Computed values

1. D019 WIr3 (P63/mmc), Al substituting for W, 1 in 6: MS1 (remark: doubtful: it includes the strain energy of another functional's geometry) substitution energy E_sub -1.0 eV
2. PbCd2ZnSe4(010) surface (Cm, no. 8), 4.2 Å film: PBEsol surface energy 0.2 J m-2
3. YFeRuAsP (C2, no. 5): mBEEF (remark: doubtful: it includes the strain energy of another functional's geometry) enthalpy of mixing ΔH_mix from the I4mm end members YRu2AsP and YFe2AsP 30.42 meV atom⁻¹
4. MgB2F8 (C2/m, no. 12), neutral boron vacancy defect (Vac_B), 33-atom cell: optPBE-vdW net magnetic moment of the simulation cell (spin only) 1 Bohr magnetons, largest atomic spin magnetic moment 0.453 Bohr magnetons